Computed values

With DFT-r2SCAN, we obtain for off-center F on the Ni site in trigonal Ni-Al compound Ni₂Al₃ in P3̄m1, No. 164 (remark: not checked against measurements) a formation energy above that of the most favorable F site, at the Ni-rich extreme where the formation energy of a native defect falls to zero of 0.00 eV, a formation energy above that of the most favorable F site, at the Al-rich extreme where the formation energy of a native defect falls to zero of 0.00 eV and an E_f − E_f,min for F sites at mid-range chemical potentials of 0.00 eV.
Calculations on a F interstitial defect in cubic nickel monoaluminide in Pm3̄m, No. 221 with DFT-PBEsol (remark: not checked against measurements) yield a formation energy above that of the most favorable F site, at the Ni-rich extreme where the formation energy of a native defect falls to zero of 1.05 eV, a formation energy above that of the most favorable F site, at the Al-rich extreme where the formation energy of a native defect falls to zero of 2.04 eV and an E_f − E_f,min for F sites at mid-range chemical potentials of 1.54 eV.